Within DFT (r2SCAN), a (120) slab of ordered Mg₀.₂Zn₀.₈S [#82] is found to have a specific surface energy of 0.6 J m⁻².
Sr₃Cu₂Sc₂O₅S₂ [#139] was studied in DFT (r2SCAN), where its bulk modulus B equals 100 GPa.
Zn2SnSiN4 [Pc] was studied in DFT (r2SCAN), where its formation energy equals -0.5 eV per atom.
Within DFT (r2SCAN), a neutral O vacancy in SnNb2O6 [C2/c] is found to have a change in total supercell magnetisation on introducing a vacancy of 0.00 Bohr magnetons.